At the r2SCAN+D3(BJ)-ATM level, CuIn5 (space group P4/mmm, No. 123) (-4.5% biaxial strain in the (100) plane) shows an average DOS within approximately ±0.2 eV of the Fermi level of 0.395 states/eV per atom and a mean in-plane stress σ∥ (positive = tensile) of -2.647 GPa.
At the evGW0@PBEsol level, PbZrSi2O7 (space group C2) shows a calculated minimum direct band gap of 5.479 eV.
According to BEEF-vdW, Ag3Sb2 (space group Ibam, No. 72) has an average DOS within approximately ±0.2 eV of the Fermi level of 0.427 states/eV per atom.
According to PET-MAD-S 1.6 (machine-learned potential), KClF6 (space group R-3m, No. 166) (-0.8% biaxial strain in the (11-20) plane) has a mean atomic volume of 14.6 Å3/atom.
At the HSE06 level, RbLiCuAs (space group P2_1/m, No. 11) (+2% biaxial strain in the (001) plane) shows a unit cell dimension a of 6.458 Å, a b lattice parameter of 5.077 Å, a unit cell dimension c of 6.503 Å, a calculated density of 3.608 g/cm³, a mean nearest-neighbour distance of 2.673 Å and a min. Rb–1NN distance of 3.367 Å.
According to r2SCAN, TaW5Ti (space group Fmm2) has a mean atomic volume of 16.2 Å3/atom.
At the PET-OMat-S (machine-learned potential) level, Mn5CuGa4 (space group P4/mmm) (remark: without LO-TO splitting) shows a maximum zone-center phonon frequency (no LO-TO splitting) of 232 cm-1.
At the PBEsol level, Cr2FeGaN (space group P4/mmm, No. 123) shows an enthalpy of formation of -0.35 eV per atom.
At the PBEsol level, Hg2SiTe4 (space group C2, No. 5) shows a unit cell dimension a of 8.562 Å, a b lattice parameter of 12.00 Å, a unit cell dimension c of 6.052 Å, a calculated density of 7.090 g/cm³ and a mean nearest-neighbour distance of 2.626 Å.
According to r2SCAN, Sr5BiPO2 (space group Cm, No. 8) (on the lattice of Ba5BiPO2) has an optical absorption threshold at 10 per micron of 1.886 eV, a reflectance (589 nm) of 30.84 %, a refractive index n (λ = 589 nm) of 3.313, an optical extinction coefficient at a wavelength of 589 nm of 0.746, a refractive index n (λ = 193 nm) of 1.226 and an optical extinction coefficient at a wavelength of 193 nm of 1.171.
According to r2SCAN, TaPt7 (space group Fm-3m, No. 225) has an average DOS within approximately ±0.2 eV of the Fermi level of 0.870 states/eV per atom.
According to WC, Rb2Sc2P2S (space group I4/mmm, No. 139) (remark: doubtful: it includes the strain energy of another functional's geometry) has an enthalpy of formation of -1.11 eV per atom.
According to r2SCAN, K4Ta3NbO12 (space group Im-3m, No. 229) has a mean atomic volume of 12.8 Å3/atom.
According to HSE06, RuIn3 (space group P4_2/mnm, No. 136) (+1% biaxial strain in the (110) plane) has a mean atomic volume of 22.6 Å3/atom.
According to PBE+U, K2CrSiO5 (space group Pmmn, No. 59) has a mean atomic volume of 14.2 Å3/atom.
According to r2SCAN, Nb5MoCo4 (space group P4/mmm) (on the lattice of Nb5MoRu4) (remark: doubtful: the cells may be in different spin or electronic states, so their differences needn't come from the stated change) has a net spin moment of 0.72 μB/atom.
According to WC, orthorhombic ZnGeN2 has a harmonic average of the effective mass of holes over crystal directions of 0.489 m₀.
At the r2SCAN+SOC level, Au3Sn (space group Pmmn) shows an average DOS within approximately ±0.2 eV of the Fermi level of 0.244 states/eV per atom.
At the PBEsol level, Pb5SSe2Te2 (space group R-3m, No. 166) (R-3m order with 14% unlike pairs) shows an enthalpy of formation of -0.47 eV per atom.
At the PBEsol level, CuFe2IO6 (space group R3) (remark: not the ground state) shows a net spin moment of 1.00 μB/atom.
At the DSH level, Ba2La2O5 (space group P4/mmm, No. 123) shows a calculated energy gap of 4.39 eV.
At the r2SCAN+SOC level, NiAg5In4 (space group C2/m, No. 12) shows an average DOS within approximately ±0.2 eV of the Fermi level of 0.411 states/eV per atom.
At the r2SCAN level, In3O (space group P6_322, No. 182) shows an average DOS within approximately ±0.2 eV of the Fermi level of 0.192 states/eV per atom.
According to HSE06, Y4CuAuZn2 (space group Pmm2) (on the lattice of Y4CdAuZn2) has a calculated energy gap of 0.00 eV.